Simulation summary

## cubic Ga3Pt3Si4 (No. 229)
Meep, on r²SCAN results
WGP ER (λ = 365 nm): 43.9 dB
365 nm transmittance as a wire-grid polarizer: 62 %

## monoclinic Ga3Zn (No. 8)
DFT-r2SCAN results
E_form: 0.04 eV per atom

## monoclinic AuCuSiTe3 (No. 8)
DFT-r2SCAN results
mean atomic volume: 27.7 Å³ per atom

## cubic PdLa (No. 221), (110) face
DFT-r2SCAN results
γ_surf: 0.77 J m-2